Calculated properties

- Hf3TiN4 [Pm-3m], C substituting for N (next to 4 Hf and 2 Ti), 1 in 16: optB88-vdW N(E) within ~0.4 eV of EF 0.371 states/eV per atom